Within PBEsol, monoclinic La<sub>6</sub>As<sub>3</sub>BiSb<sub>2</sub> in C2/m, No. 12 is found to have an E<sub>f</sub> of -1.3 eV/atom.

Within HSE06, the Ge<sub>Ga</sub> defect (site 2 of 2) in trigonal GaAl<sub>2</sub>P<sub>3</sub> in P3m1, No. 156 (1 in 8) is found to have a computed HOMO-LUMO gap of 0.000 eV.

tetragonal SrTiIr in P4/nmm, No. 129 was studied in PBEsol, where its mean atomic volume equals 24 Å³/atom.

Within PBEsol, the N<sub>C</sub> defect in rhombohedral Ni<sub>3</sub>C in R-3c, No. 167 (1 in 8) is found to have a substitution energy E<sub>sub</sub> of -0.2 eV.

the monoclinic Au<sub>4</sub>Cu<sub>2</sub>Zn<sub>3</sub> (010) surface in C2/m, No. 12 (5.7 Å film) was studied in HISS, where its vacuum work function equals 4.5 eV.

Within r2SCAN, the (11-20) surface of CsTlZn2Sb2 in P-3m1 (9.0 Å film) is found to have an ionization energy of 3.7 eV.

Within GW (G0W0 from HSE06), monoclinic Ag<sub>2</sub>HgBr<sub>2</sub>I<sub>2</sub> in P2, No. 3 is found to have a computed width of the largest electronic gap close to E<sub>F</sub> of 2.613 eV and a computed HOMO-LUMO gap of 2.613 eV.

The (110) surface of Ta4Mo5 in I4/mmm (13.6 Å film) was studied in r2SCAN, where its mean NN distance equals 2.711 Å, its vertical distance between the film's topmost and bottommost nuclei equals 11.20 Å and its shortest interatomic contact equals 2.673 Å.

The H<sub>i</sub><sup>0</sup> defect in double perovskite LiLa<sub>2</sub>SbO<sub>6</sub> (40-atom cell, from the pure elements) was studied in SevenNet-0 (machine-learned potential), where its formation enthalpy equals 0.9 eV.

The Zn<sub>Mg</sub> defect in calcium titanate-type MgAl<sub>2</sub>O<sub>4</sub> (1 in 6) was studied in r2SCAN, where its substitution energy E<sub>sub</sub> equals 3.0 eV.

A thin film exposing the (001) face of TiTaSn (about 7 Å thick, with Pb for the outermost Sn) was studied in PBEsol, where its computed E<sub>gap</sub> equals 0.0 eV.

Within HSE06+D3(BJ), a sheet of Ta2BSe2 in R-3m (2 layers) is found to have a near-Fermi-level density of states (DOS, window half-width ≈ 0.2 eV) of 0.257 states/eV per atom.

Within r2SCAN, the tetragonal Ni<sub>6</sub>SbTe<sub>2</sub> (100) surface in I4mm, No. 107 (5.6 Å film) (remark: doubtful: the cells may differ in a second way, such as a distortion that only some of them made, so their differences needn't come from the stated change) is found to have an E<sub>surf</sub> of 1.1 J m⁻².

Within HSE06, a thin film exposing the (100) face of Fe<sub>5</sub>Rh (about 13 Å thick, with Cu for the outermost Fe) is found to have a near-Fermi-level density of states (DOS, window half-width ≈ 0.2 eV) of 0.300 states/eV per atom, a spin polarisation near the Fermi level of -27.09 % and a maximum spin magnetic moment on a single atom of 3.198 Bohr magnetons.

The (110) surface of Sc2CrF8 in C2/m (15.3 Å film) was studied in HISS, where its magnetic moment equals 0.4 μ_B/atom.

The Va<sub>Si</sub><sup>0</sup> defect (site 2 of 2) in orthorhombic ZrSi<sub>3</sub>O<sub>8</sub> in Cmmm, No. 65 (24-atom cell, from the pure elements) was studied in AM05 (remark: doubtful), where its formation enthalpy equals 12.0 eV.